formula  space group  measured  theory  bulk modulus B_0 [GPa]
Ga5P4Sb  Imm2  -  MACE-MPA-0 (machine-learned potential)  72
AgCu2Sn  Cmcm  -  DFT-PBEsol  117
Mo6C5  C2/m  -  PET-OMAD-S (machine-learned potential)  313
Cs2AgGaCl6  P-3m1  -  DFT (LDA)  19
Na4MoWO8  F-43m  -  DFT-PBEsol  56
Li4BrCl3  Pm-3m  -  DFT-PBE  31
CoCu  C2/m  -  PET-OMat-S (machine-learned potential)  169
Mg2InGa3O8  R-3m  -  DFT-PBEsol  164
BaSrCoNiO5  Pmmm  -  SevenNet-0 (machine-learned potential)  106
zinc blende GaP  -  bulk modulus = 91 GPa (zincblende)  DFT-PBE  78
Th2SeS5  Pm  -  rVV10  34
Ta2Nb2PN3  C2  -  PET-MAD-S 1.6 (machine-learned potential)  267
Ag  Fm-3m  bulk modulus = 101 GPa (fcc, 298 K)  DFT (r2SCAN)  105
Cu2InAlO4  P-3m1  -  SevenNet-0 (machine-learned potential)  139
Ba5Al9  R-3m  -  PET-MAD-S 1.6 (machine-learned potential)  38
In3GaPAs2Sb  Pm  -  MACE-MPA-0 (machine-learned potential)  53